We ran r2SCAN on TiSi₂O₆ (C2, no. 5) and found that its orientationally averaged effective hole mass (harmonic average) is 2.760 m0.
When W3MoS2Se6 (P3m1) is calculated with GFN1-xTB (tight binding), the orientationally averaged effective hole mass (harmonic average) is 0.788 m0.
When CdMn3Se4 (P3m1) is calculated with PBE (remark: doubtful: the gap is so narrow that the bands may be inverted), the orientationally averaged effective hole mass (harmonic average) is 0.151 m0.
We ran PBEsol on Sn₃SiO₈ (R-3, no. 148) and found that its orientationally averaged effective hole mass (harmonic average) is 2.218 m0, its Voigt–Reuss–Hill shear modulus is 116.8 GPa, its modulus of elasticity (Hill average) is 300.4 GPa, its single-crystal elastic constant C11 is 417.2 GPa and its single-crystal elastic constant C12 is 174.8 GPa.